With PBEsol, we obtain for ScHf₂Fe₉ (space group R3̄m) (+4.5% biaxial strain in the (0001) plane) a lattice constant a of 5.008 Å, a lattice constant c of 22.62 Å, a density of 9.170 g/cm³, a mean distance to the nearest neighbour of 2.491 Å, a shortest distance from Hf to its first shell of neighbours of 2.813 Å and a longest distance from Hf to its first shell of neighbours of 3.214 Å.

With r2SCAN, we obtain for Pb3Zn2Se2Te3 (space group R3m) a volume of 30.1 Å³/atom.

With PET-MAD-S 1.6 (machine-learned potential), we obtain for Sr₂Ca₂Mg₂P₂BiSb (space group Cm) a formation energy of -1.14 eV/atom.

With r2SCAN, we obtain for CaIrO3-type Al₂O₃ (space group Cmcm) (at 6 GPa) a hole mass (harmonic mean over directions) of 1.070 m_e.

Calculations on Ta₂RuPt (space group Cmmm) (+1.6% uniaxial strain along [001], other dimensions held) with PBEsol yield a computed band gap of 0.00 eV.

Calculations on Ba₂Cu₂Cd₂Te₅ (space group P1) (P1 order with 59% unlike pairs) with PBEsol yield a density of 6.293 g/cm³, a mean distance to the nearest neighbour of 2.773 Å, a lattice constant a of 7.635 Å, a lattice constant b of 9.114 Å and a lattice constant c of 10.88 Å.

With r2SCAN+D3(BJ), we obtain for I₂Br (space group C2) (+1% uniaxial strain along [100]) a lattice constant a of 7.089 Å, a lattice constant b of 5.553 Å, a lattice constant c of 12.71 Å, a density of 4.538 g/cm³, a mean distance to the nearest neighbour of 2.757 Å and a shortest distance from I to its first shell of neighbours of 2.713 Å.

With r2SCAN, we obtain for SrCaPd₂Al₄Si₂ (space group C2) (+2.4% biaxial strain in the (100) plane, other dimensions held) a mean distance to the nearest neighbour of 2.682 Å, a shortest distance from Ca to its first shell of neighbours of 3.192 Å and a longest distance from Ca to its first shell of neighbours of 3.662 Å.

Calculations on MnRu₂PdCo₂ (space group P4mm) with rVV10 (remark: not the ground state) yield an orbital moment of the most magnetic element of 0.024 μB, a Poisson's ratio (Hill average) of 0.276, a longitudinal speed of sound in a polycrystal of 5.404 km/s, a transverse speed of sound in a polycrystal of 3.004 km/s and an elastic Debye temperature of 422.1 K.

Calculations on Sn₅S₂Se₄Te₄ (space group P3m1) with r2SCAN+D3(BJ) yield a density of 5.879 g/cm³, a mean distance to the nearest neighbour of 2.768 Å, a lattice constant a of 3.904 Å, a lattice constant c of 31.76 Å and a mean distance from the Sn site to its 6 nearest neighbours of 2.785 Å.

With r2SCAN+rVV10, we obtain for NbCr₃Al₂C₂ (space group P3m1) (remark: doubtful: the average over energy may be far from the value at the Fermi level itself, and can even change the other way) a density of states within about 0.2 eV of the Fermi level of 0.643 states/eV per atom.

With PBEsol, we obtain for Co4N (space group Pm-3m) (+2.25% biaxial strain in the (001) plane, other dimensions held) a mean distance to the nearest neighbour of 2.016 Å, a shortest distance from Co to its first shell of neighbours of 1.841 Å and a longest distance from Co to its first shell of neighbours of 2.663 Å.

Calculations on simple cubic Bi (space group Pm-3m) with rSCAN yield a computed band gap of 0.00 eV. When Bi (phase not stated) is measured, the band gap is 0.8 eV (monolayer, planar honeycomb bonded to SiC(0001), topologically nontrivial gap).

With r2SCAN+D3(BJ), we obtain for C2H6Zn (space group P21/c) a mean electron effective mass of 0.85 m_e.

Calculations on TiPdGe (space group P6̄m2) with LDA yield a computed band gap of 0.00 eV.

Calculations on MoPtB₂ (space group Pnma) with r2SCAN yield a density of 11.98 g/cm³, a mean distance to the nearest neighbour of 2.025 Å, a lattice constant a of 5.454 Å, a lattice constant b of 3.198 Å, a lattice constant c of 9.937 Å and a mean distance from the Pt site to its 5 nearest neighbours of 2.295 Å.

With PBEsol, we obtain for Pt3Fe2Co (space group Pm) (on the lattice of Mn3Fe2Co) a density of states within about 0.2 eV of the Fermi level of 1.339 states/eV per atom, a spin polarisation near the Fermi level of 30.72 % and a largest spin moment on one atom of 1.529 μB.

With AM05, we obtain for AuAg₃ (space group Pmm2) (remark: doubtful) a density of states within about 0.2 eV of the Fermi level of 0.305 states/eV per atom and a mean Fermi velocity of 10.85 10⁵ m/s.

Calculations on C3H6N8O6 (space group P-1) (at 1 GPa) with HSE06+D3(BJ) (remark: doubtful) yield a hole mass (harmonic mean over directions) of 4.635 m_e.

Calculations on MnP-type WP with TPSS yield a density of states within about 0.2 eV of the Fermi level of 0.397 states/eV per atom.

With HSE06, we obtain for RhNi₂Cu₂Al₅ (space group P4mm) (+1% biaxial strain in the (001) plane) a density of states within about 0.2 eV of the Fermi level of 0.268 states/eV per atom.

With HSE06, we obtain for FeCo₄Pt (space group P6/mmm) a computed band gap of 0.00 eV.

With HSE06, we obtain for WCo₂Al (space group Fm3̄m) a net magnetic moment of 0.75 μB/atom.

With DD-RSH-CAM, we obtain for B₆NP₅ (space group Pmm2) (-3% biaxial strain in the (001) plane) an onset of strong absorption (10 per μm) of 4.160 eV, a reflectance at 589 nm of 24.66 %, a refractive index at 589 nm of 2.973, an extinction coefficient at 589 nm of 0.002, a refractive index at 193 nm of 4.401 and an extinction coefficient at 193 nm of 1.628.

Calculations on Ga₇AlTe₂Se₆ (space group P3m1) (+1% uniaxial strain along [1-100]) with AK13 yield a computed smallest direct gap of 1.807 eV.

With HSE06, we obtain for TaMnAl₂ (space group P4/mmm) (on the lattice of VMnAl2) a net magnetic moment of 0.81 μB/atom.

Calculations on Ir₃Co₄Ni (space group P4mm) with optPBE-vdW yield a density of states within about 0.2 eV of the Fermi level of 1.408 states/eV per atom, a spin polarisation near the Fermi level of -18.25 % and a largest spin moment on one atom of 1.700 μB.

With rev-vdW-DF2, we obtain for TeO₂ (space group C2/c) (+4.5% shear strain between [100] and [010]) a hole mass (harmonic mean over directions) of 1.046 m_e, an energy relative to the unstrained cell of 1.942 meV/atom and a shear stress of 0.855 GPa.

Calculations on PdSe2 (space group C2/c) with optB88-vdW yield a density of states within about 0.2 eV of the Fermi level of 0.153 states/eV per atom.

With PBEsol, we obtain for CaPtN (space group P4₂/mmc) a volume of 16.4 Å³/atom.

With PBEsol, we obtain for SrInVF₆ (space group P312) a volume of 18.1 Å³/atom.

Calculations on Li₃MgRh₄Zn₄ (space group Cm) with PBEsol yield a volume of 13.2 Å³/atom.